Simulation summary

## tetragonal FeLiOS (P4/nmm, no. 129)
PBEsol results
remark: not the ground state
total magnetic moment per atom: 1.06 μB/atom